Simulation summary

[r²SCAN] CuPN2 [I-42d], (102) surface, ending in N over Cu2P2N2: scalar surface stress ½ Tr f (positive if tensile) = 0.9 N/m
[r²SCAN] AuCu3-type YSn₃ (100), outermost layer a half layer of Sn, subsurface YSn: specific surface energy = 0.53 J m⁻²